PbIBr, two-dimensional crystal | PBEsol (remark: doubtful: it includes the strain energy of another functional's geometry) | ΔE_mix vs. isostructural 2D PbI2 and 2D PbBr2 3.041 meV per atom